First-principles data

When the Cu₃Al (112) surface in I4/mmm (outermost layer Cu₃Al, subsurface Cu₃Al) is calculated with DFT (r2SCAN), the surface relaxation Δz of the outer Cu atoms (relative to the slab center, outward positive) is -0.02 Å and the surface relaxation Δz of the outer Al atoms (relative to the slab center, outward positive) is 0.07 Å.

When the (001) surface of SrMgSn in Pnma (ending in Sr over Sn) is calculated with DFT (r2SCAN), the surface relaxation Δz of the outer Sr atoms (relative to the slab center, outward positive) is -0.01 Å.

We ran DFT (r2SCAN) on the Au₄Ga₃ (101) surface in I4/mmm (outermost layer Au, subsurface Ga, Au and Ga) and found that its surface relaxation Δz of the outer Au atoms (relative to the slab center, outward positive) is -1.04 Å.

We ran DFT (r2SCAN) on the double perovskite Ba₂ScNbO₆ (111) surface in Fm3̄m (outermost layer half a layer of Sc, subsurface BaO₃) and found that its surface relaxation Δz of the outer Sc atoms (relative to the slab center, outward positive) is -0.30 Å.

We ran r2SCAN+U on the (010) surface of Zn3V4(PO4)6 in P-1 (ending in O (out of VO3) over VO2 (out of VO3) and P) and found that its surface relaxation Δz of the outer O atoms (relative to the slab center, outward positive) is -0.18 Å.

We ran r2SCAN+rVV10 on the (10-11) surface of Ba2TeSe in R-3m (ending in half a plane of Te over Ba) and found that its surface relaxation Δz of the outer Te atoms (relative to the slab center, outward positive) is 0.01 Å.

When the (111) surface of α-RuP4 in P21/c (ending in P over 2 P, P and 2 Ru) is calculated with DFT (r2SCAN), the surface relaxation Δz of the outer P atoms (relative to the slab center, outward positive) is 0.01 Å.

We ran r2SCAN+rVV10 on the Zn₂P₂Se₆ (0001) surface in R3̄ (outermost layer 3 Se, subsurface P) and found that its surface relaxation Δz of the outer Se atoms (relative to the slab center, outward positive) is 0.01 Å.

We ran DFT (r2SCAN) on the (001) surface of LaGeS3 in P21/c (ending in S over GeS) and found that its surface relaxation Δz of the outer S atoms (relative to the slab center, outward positive) is -0.07 Å.

We ran DFT (r2SCAN) on the (110) surface of L12 Pt3Sn in Pm-3m (ending in half a plane of PtSn over 2 Pt) and found that its surface relaxation Δz of the outer Pt atoms (relative to the slab center, outward positive) is -0.19 Å and its surface relaxation Δz of the outer Sn atoms (relative to the slab center, outward positive) is -0.10 Å.

When the (11-20) surface of GdScO3 in P63/mmc (ending in GdScO3 over GdScO3) is calculated with DFT (r2SCAN), the surface relaxation Δz of the outer Gd atoms (relative to the slab center, outward positive) is -0.15 Å and the surface relaxation Δz of the outer Sc atoms (relative to the slab center, outward positive) is -0.16 Å.

When the ordered Mg₀.₇₅Cd₀.₂₅Se (210) surface in P4̄3m (outermost layer half a layer of MgCd, subsurface 2 Se) is calculated with r2SCAN+rVV10, the surface relaxation Δz of the outer Cd atoms (relative to the slab center, outward positive) is -0.58 Å and the surface relaxation Δz of the outer Mg atoms (relative to the slab center, outward positive) is -1.35 Å.

When the Li₃NdBi₂ (0001) surface in P3̄m1 (outermost layer half a layer of Li, subsurface Li and Bi) is calculated with DFT (r2SCAN), the surface relaxation Δz of the outer Li atoms (relative to the slab center, outward positive) is -0.52 Å.

We ran DFT (r2SCAN) on the Zr₄Ir₂N (100) surface in Fd3̄m (outermost layer half a layer of Zr, subsurface Zr) and found that its surface relaxation Δz of the outer Zr atoms (relative to the slab center, outward positive) is -0.36 Å.

When the ilmenite-type CuVO₃ (0001) surface in R3̄ (outermost layer Cu, subsurface 3 O) is calculated with DFT (r2SCAN), the surface relaxation Δz of the outer Cu atoms (relative to the slab center, outward positive) is -0.51 Å.

When the (001) surface of Li3TaO4 in P2/c (ending in Li3TaO4 over Li3TaO4) is calculated with DFT (r2SCAN), the surface relaxation Δz of the outer Ta atoms (relative to the slab center, outward positive) is -0.01 Å.

When the (101) surface of Sr2CoN2 in I4/mmm (ending in Sr over N) is calculated with DFT (r2SCAN), the surface relaxation Δz of the outer Sr atoms (relative to the slab center, outward positive) is -0.17 Å.

When the ordered In₀.₅Ga₀.₅Br₂ (010) surface in P2/c (outermost layer In, subsurface 2 Br and 4 Br) is calculated with r2SCAN+rVV10, the surface relaxation Δz of the outer In atoms (relative to the slab center, outward positive) is -0.41 Å.

When the (101) surface of La2Te in I4/mmm (ending in half a plane of La over La and Te) is calculated with r2SCAN+rVV10, the surface relaxation Δz of the outer La atoms (relative to the slab center, outward positive) is -0.13 Å.

We ran DFT (r2SCAN) on the Sc₂Pd₂In (110) surface in P4/mbm (outermost layer half a layer of In, subsurface Sc) and found that its surface relaxation Δz of the outer In atoms (relative to the slab center, outward positive) is -0.12 Å.

When the SmPt₄In (110) surface in F4̄3m (outermost layer half a layer of Pt, subsurface SmPt₂In) is calculated with DFT (r2SCAN), the surface relaxation Δz of the outer Pt atoms (relative to the slab center, outward positive) is -0.15 Å.

We ran r2SCAN+rVV10 on the (01-12) surface of LuNb6Cl18 in R-3 (ending in 2 Cl over Cl) and found that its surface relaxation Δz of the outer Cl atoms (relative to the slab center, outward positive) is 0.04 Å.

When the Co₂PdNb₄Se₁₂ (401̄) surface in C2/m (outermost layer half a layer of Se, subsurface Se (out of PdSe₂), Se, Co, Nb, Nb, Se, 2 Se, Se, PdSe (out of PdSe₂), Se, half a layer of Se and Se) is calculated with r2SCAN+rVV10, the surface relaxation Δz of the outer Se atoms (relative to the slab center, outward positive) is -0.32 Å.

When the Hf₃CN₂ (011) surface in Immm (outermost layer half a layer of Hf, subsurface N, Hf and C) is calculated with DFT (r2SCAN), the surface relaxation Δz of the outer Hf atoms (relative to the slab center, outward positive) is -0.17 Å.

When the (105) surface of alpha-ThSi2-type LaGe2 in I41/amd (ending in Ge over La, Ge and Ge) is calculated with DFT (r2SCAN), the surface relaxation Δz of the outer Ge atoms (relative to the slab center, outward positive) is -0.20 Å.

When the C15 YAl₂ (100) surface (outermost layer half a layer of Al, subsurface Y) is calculated with DFT (r2SCAN), the surface relaxation Δz of the outer Al atoms (relative to the slab center, outward positive) is -0.14 Å.

When the pseudo-scheelite CsReO₄ (101) surface (outermost layer O, subsurface Cs) is calculated with DFT (r2SCAN), the surface relaxation Δz of the outer O atoms (relative to the slab center, outward positive) is 0.11 Å.

When the Ba₂PdAs₂ (201̄) surface in C2/m (outermost layer As, subsurface Ba) is calculated with r2SCAN+rVV10, the surface relaxation Δz of the outer As atoms (relative to the slab center, outward positive) is -0.15 Å.

We ran DFT (r2SCAN) on the Ta₅N₆ (0001) surface in P6₃/mcm (outermost layer half a layer of Ta, subsurface 3 N) and found that its surface relaxation Δz of the outer Ta atoms (relative to the slab center, outward positive) is -0.37 Å.

When the (100) surface of InAsS in P21/m (ending in S over In) is calculated with r2SCAN+rVV10, the surface relaxation Δz of the outer S atoms (relative to the slab center, outward positive) is 0.09 Å.

We ran DFT (r2SCAN) on the ZrTi₂Al₄ (100) surface in I4/mmm (outermost layer 2 Al, subsurface ZrTi₂) and found that its surface relaxation Δz of the outer Al atoms (relative to the slab center, outward positive) is -0.02 Å.

When the cubic perovskite SrNbO₃ (110) surface in Pm3̄m (outermost layer half a layer of O, subsurface SrNbO) is calculated with DFT (r2SCAN), the surface relaxation Δz of the outer O atoms (relative to the slab center, outward positive) is -0.44 Å.